formula & symmetry & method & density-of-states mass of the electrons in HSE06 [mₑ] \\
\hline
BiSb$_{3}$F$_{20}$ & C2 & HSE06 with spin-orbit coupling where it matters, at 300 K & 2.25 \\